Simulation summary

1. Mn2Fe2CoPd2Ni (space group Fmmm): WC net magnetization 1.86 μB/atom
2. CoTeBr (space group Pmmn): rVV10 G_VRH 22.09 GPa, isotropic Young's modulus in the Voigt–Reuss–Hill (VRH) scheme 54.99 GPa, largest local magnetic moment (spin contribution) 0.122 Bohr magnetons, Poisson's ratio (Hill) 0.244
3. Sn4GeSi9 (space group Cm), neutral tin vacancy (site 4 of 4), 42-site supercell: WC (remark: doubtful: a label or description may not fit the structure that was computed) D(E) averaged from about 0.4 eV below to about 0.4 eV above EF 0.185 states/eV per atom
4. AuAg4 (space group I4/mmm), (110) surface, 4.1 Å film: r²SCAN surface formation energy 1.05 J/m2
5. InAlPt6 (space group Fm-3m): GGA-PBEsol atomic volume 15.3 Å^3/atom
6. (100)-oriented Pt5Ti surface (space group Cmmm), 9.7 Å slab: r²SCAN D(E) averaged from about 0.2 eV below to about 0.2 eV above EF 0.754 states/eV per atom
7. HgMnRb2Cl6 (space group Fm-3m): GGA-PBEsol (remark: not the ground state; without LO-TO splitting) top zone-centre optical mode 260 cm⁻¹
8. Ca2Ni2Ge, (100) film, about 9 Å thick (on the ordered crystal's own axes), with Li for the outermost Ca: r²SCAN D(E) averaged from about 0.2 eV below to about 0.2 eV above EF 0.646 states/eV per atom